Computed values

Crystal & Space group & Case & Theory & Remark & Result \\
\hline
RhPt & P4/mmm & - & r2SCAN meta-GGA & - & heat of formation -0.02 eV per atom \\
NaCaIBr2 & Cmcm & - & a fit to the RPA's screening (on r2SCAN's bands) & - & inverse screening radius 1.19 Å⁻¹ \\
LaPO4 & I-42m & - & at 0 K, r2SCAN & - & largest component of the clamped Pockels tensor 2.64 pm/V; n³r^S in the optimum orientation 14.7 pm/V; max. n³r^S/ε (ε parallel to the field) 1.38 pm/V \\
SrNiP & P6_3/mmc & - & GGA-PBEsol & - & ρph(300 K) along the most conductive axis 15.43 uOhm cm; resistivity anisotropy ρ_max/ρ_min 29.43; ρ(300 K) for 8 nm × 8 nm wire 23.2 uOhm cm \\
PtPo2 & P-3m1 & - & r2SCAN+rVV10 & - & net magnetic moment μ 0.00 Bohr magnetons per atom \\
Li4Ca3Si2N6 & C2/m & - & r2SCAN meta-GGA & - & D_calc 2.87 g/cm³; formation energy with respect to competing phases -28 meV per atom; energy of cohesion 4.53 eV per atom \\
PtO2 & Fd-3m & - & HSE06 hybrid DFT & - & computed minimum direct energy gap 3.54 eV \\
Y5PdTe4 & Cmcm & - & r2SCAN, for the best-conducting or the mean polarisation & above a zero of ε1 at 2.06 eV that is too damped to count & first plasmon energy Ep (best-conducting or mean polarisation) 15.18 eV \\
Ca3CuH8 & P4/mmm & - & r2SCAN meta-GGA & - & computed band gap 0.00 eV \\
CaYAl2Si2 & P-6m2 & - & r2SCAN meta-GGA & - & heat of formation -0.53 eV per atom \\
MnCuAl2 & P4/mmm & - & r2SCAN meta-GGA & - & heat of formation -0.28 eV per atom \\
1H-CaAlSi & - & - & phonons alone in r2SCAN, at 300 K & - & 300 K mean free path of conduction electrons 4.2 nm \\
Li6MgTiN4 & P-43m & temperature: 300 & Boltzmann equation in r2SCAN & - & κl,avg at T = 300 K (r²SCAN) 11.8 W m-1 K-1; smallest principal value of the lattice thermal conductivity tensor at 300 K from the Boltzmann transport equation with r²SCAN 11.82 W m-1 K-1; lattice thermal conductivity anisotropy ratio κ_max/κ_min at 300 K (BTE, r2SCAN) 1.00; ⟨Γ/ω⟩ (phonon BTE, r2SCAN, 300 K) 3.1 %; relative coherence contribution to the lattice thermal conductivity at 300 K (BTE, r2SCAN) 8 % \\
KCuH2 & R-3m & - & HSE06 hybrid DFT & - & computed band gap 3.33 eV \\
RbInSi2S6 & I4/mcm & - & r2SCAN+rVV10 & - & net magnetic moment μ 0.00 Bohr magnetons per atom \\
Zr3ZnC & Pm-3m & wavelength: 633, thickness: 10 & GGA-PBEsol & - & b* color value (+ yellow, − blue) -5; chroma C* 6; total solar absorptance of a smooth, flat surface 49 %; luminous transmittance in daylight (10 nm film) 20 %; bandwidth of hyperbolic dispersion 0.00 eV; reflectance contrast between polarisations at 633 nm 0 points \\